Computed values

Ba2BiInS5 [Cmc21] / r2SCAN+rVV10 / electron effective mass along [100]: 0.19 m0 / effective electron mass in the c direction: 0.39 m0 / electron effective mass along [010]: 0.72 m0